DFT results

r2SCAN run on Ti2In2O7 (No. 227), (311) facet (remark: perhaps lowered by a distortion) finished: surface energy = 1.12 J/m2